r2SCAN on HSE06 geometries predicts that a Cu dopant on a B site in zinc-blende boron nitride (charge -1, spin 1/2, about Cs symmetry, nucleus: B with 4 N at 1.51 to 1.59 Å, 2.58 Å from the atom with the most spin, mean of 2 alike, the lower in isotropic coupling's size of 2 such) (remark: in a test radical the isotropic part was over 25% off the all-electron value) has an isotropic ¹¹B hyperfine coupling a of -4.07 MHz and an axial ¹¹B hyperfine coupling b (A∥ = a + 2b) of 0.95 MHz.